DFT results

SnS2 in No. 227 was studied in rSCAN, where its enthalpy of formation equals -0.5 eV/atom. Measurements on SnS2 (P-3m1) find a formation enthalpy of -154 kJ/mol (298 K).